First-principles data

- SrBiO3 in R-3: r²SCAN shortest Bi–O distance 2.12 Å, shortest Sr–O distance 2.49 Å
- MnHg$_{4}$Te$_{5}$ in I$\bar{4}$: r²SCAN+rVV10 shifted to the HSE06 gap computed E$_{onset}$ − E$_{g}$ 0.03 eV, direct absorption edge (α = 10 μm⁻¹) 1.84 eV, direct absorption coefficient at 589 nm 19 per μm, ideal solar conversion efficiency of a 0.5 micron thick PV cell without phonon-assisted absorption 22.4 %
- BiHfCa in P4/nmm: r²SCAN+rVV10 volume per atom 27.0 Å3/atom
- ordered BaZn$_{2}$Sn$_{1.5}$Ge$_{0.5}$ in P$\bar{4}$m2: r²SCAN avg. Bader charge (Ba) 1.25 e, avg. Bader charge (Zn) -0.05 e, avg. Bader charge (Sn) -0.57 e, avg. Bader charge (Ge) -0.58 e